Computed values

With PBEsol+DMFT, we obtain for Ti2Co7 (C2/m) a largest long-lived d-shell local moment in the paramagnetic state of 0.595 Bohr magnetons, a largest instantaneous d-shell moment m_inst of 1.616 Bohr magnetons and a quasiparticle mass enhancement factor m*/mb of 1.850.
With PBEsol+DMFT, we obtain for PdNi5 (P-62m) a largest long-lived d-shell local moment in the paramagnetic state of 0.403 Bohr magnetons, a largest instantaneous d-shell moment m_inst of 1.044 Bohr magnetons and a quasiparticle mass enhancement factor m*/mb of 2.498.
Calculations on HfTi3MoSe10 (P3m1) with PBEsol+DMFT yield a largest long-lived d-shell local moment in the paramagnetic state of 0.244 Bohr magnetons, a largest instantaneous d-shell moment m_inst of 1.877 Bohr magnetons and a quasiparticle mass enhancement factor m*/mb of 1.125.
With PBEsol+DMFT, we obtain for Rh4Fe (R-3m) (at 8 GPa) a largest long-lived d-shell local moment in the paramagnetic state of 1.976 Bohr magnetons, a largest instantaneous d-shell moment m_inst of 2.531 Bohr magnetons and a quasiparticle mass enhancement factor m*/mb of 2.438.
With PBEsol+DMFT, we obtain for CoSn2 (I4/mcm) a largest long-lived d-shell local moment in the paramagnetic state of 0.170 Bohr magnetons, a largest instantaneous d-shell moment m_inst of 1.394 Bohr magnetons and a quasiparticle mass enhancement factor m*/mb of 1.360.
With PBEsol+DMFT, we obtain for Ti6In6P2N (C2/m) a largest long-lived d-shell local moment in the paramagnetic state of 0.142 Bohr magnetons, a largest instantaneous d-shell moment m_inst of 1.618 Bohr magnetons and a quasiparticle mass enhancement factor m*/mb of 1.179.
With PBEsol+DMFT, we obtain for VFeNi2 (P4/mmm) a largest long-lived d-shell local moment in the paramagnetic state of 0.656 Bohr magnetons, a largest instantaneous d-shell moment m_inst of 1.895 Bohr magnetons and a quasiparticle mass enhancement factor m*/mb of 1.698.
Calculations on W4Ru3Co (I4/mmm) with PBEsol+DMFT yield a largest long-lived d-shell local moment in the paramagnetic state of 0.205 Bohr magnetons, a largest instantaneous d-shell moment m_inst of 1.531 Bohr magnetons and a quasiparticle mass enhancement factor m*/mb of 1.145.
Calculations on MoPd2Ag (P4/mmm) (at 16 GPa) with PBEsol+DMFT yield a largest long-lived d-shell local moment in the paramagnetic state of 2.129 Bohr magnetons and a largest instantaneous d-shell moment m_inst of 2.705 Bohr magnetons.
With PBEsol+DMFT, we obtain for NbPt3 (I4/mmm) ((001) in-plane biaxial strain of -1.2%) a largest long-lived d-shell local moment in the paramagnetic state of 0.102 Bohr magnetons, a largest instantaneous d-shell moment m_inst of 1.707 Bohr magnetons and a quasiparticle mass enhancement factor m*/mb of 1.061.
Calculations on MoMnIrGe (F-43m) (-1% uniaxial strain along [001]) with PBEsol+DMFT yield a largest long-lived d-shell local moment in the paramagnetic state of 2.727 Bohr magnetons and a largest instantaneous d-shell moment m_inst of 3.057 Bohr magnetons.
Calculations on NiPt (Amm2) (uniaxial [001] strain of -0.5%) with PBEsol+DMFT yield a largest long-lived d-shell local moment in the paramagnetic state of 0.455 Bohr magnetons, a largest instantaneous d-shell moment m_inst of 1.066 Bohr magnetons and a quasiparticle mass enhancement factor m*/mb of 1.798.
With PBEsol+DMFT, we obtain for NbS2 (P-6m2) a largest long-lived d-shell local moment in the paramagnetic state of 0.249 Bohr magnetons, a largest instantaneous d-shell moment m_inst of 1.689 Bohr magnetons and a quasiparticle mass enhancement factor m*/mb of 1.162.
Calculations on CsCl-type FeAl (uniaxial [110] strain of +2%) with PBEsol+DMFT yield a largest long-lived d-shell local moment in the paramagnetic state of 0.613 Bohr magnetons, a largest instantaneous d-shell moment m_inst of 1.741 Bohr magnetons and a quasiparticle mass enhancement factor m*/mb of 1.769.
With PBEsol+DMFT, we obtain for Sc5Co4Pb (P4/mmm) a largest long-lived d-shell local moment in the paramagnetic state of 0.222 Bohr magnetons, a largest instantaneous d-shell moment m_inst of 1.419 Bohr magnetons and a quasiparticle mass enhancement factor m*/mb of 1.323.
Calculations on TiSHI (R3m) with PBEsol+DMFT yield a largest long-lived d-shell local moment in the paramagnetic state of 0.041 Bohr magnetons and a largest instantaneous d-shell moment m_inst of 1.524 Bohr magnetons.
With PBEsol+DMFT, we obtain for NbCo4Ga3 (I4/mmm) a largest long-lived d-shell local moment in the paramagnetic state of 0.373 Bohr magnetons, a largest instantaneous d-shell moment m_inst of 1.691 Bohr magnetons and a quasiparticle mass enhancement factor m*/mb of 1.681.
With PBEsol+DMFT, we obtain for Cu3NbS3Se (R3m) a largest long-lived d-shell local moment in the paramagnetic state of 0.000 Bohr magnetons and a largest instantaneous d-shell moment m_inst of 1.674 Bohr magnetons.
Calculations on YPd2 (Fd-3m) with PBEsol+DMFT yield a largest long-lived d-shell local moment in the paramagnetic state of 0.000 Bohr magnetons, a largest instantaneous d-shell moment m_inst of 0.716 Bohr magnetons and a quasiparticle mass enhancement factor m*/mb of 1.014.
With PBEsol+DMFT, we obtain for ZrWCrC (P-6m2) (cell parameters taken from ZrTaCrC) a largest long-lived d-shell local moment in the paramagnetic state of 0.523 Bohr magnetons, a largest instantaneous d-shell moment m_inst of 2.030 Bohr magnetons and a quasiparticle mass enhancement factor m*/mb of 1.260.
With PBEsol+DMFT, we obtain for V2InC (P6_3/mmc) a largest long-lived d-shell local moment in the paramagnetic state of 0.181 Bohr magnetons, a largest instantaneous d-shell moment m_inst of 1.815 Bohr magnetons and a quasiparticle mass enhancement factor m*/mb of 1.225.
Calculations on Sc2MnAg (P4/mmm) with PBEsol+DMFT yield a largest long-lived d-shell local moment in the paramagnetic state of 1.244 Bohr magnetons, a largest instantaneous d-shell moment m_inst of 2.265 Bohr magnetons and a quasiparticle mass enhancement factor m*/mb of 1.871.
With PBEsol+DMFT, we obtain for Ba2Ag2TiSe4S (Cm) a largest long-lived d-shell local moment in the paramagnetic state of 0.093 Bohr magnetons, a largest instantaneous d-shell moment m_inst of 1.451 Bohr magnetons and a quasiparticle mass enhancement factor m*/mb of 1.112.
With PBEsol+DMFT, we obtain for B2 RhFe (Pm-3m) a largest long-lived d-shell local moment in the paramagnetic state of 2.815 Bohr magnetons and a largest instantaneous d-shell moment m_inst of 2.979 Bohr magnetons.